Within r²SCAN+rVV10, La8Ir3Te4S [R-3m] is found to have an electric field gradient (EFG) Vzz at iridium nuclei of -8.77 ×10²¹ V/m², a ηQ(Ir) of 0.14, an Ir quadrupolar coupling magnitude of 173 MHz and a highest nuclear quadrupole resonance frequency of iridium of 86.8 MHz.

Within r2SCAN meta-GGA, Sc3Mg2Pt3 [P63/mcm] is found to have an electric field gradient (EFG) Vzz at platinum nuclei of 3.53 ×10²¹ V/m² and a ηQ(Pt) of 0.11.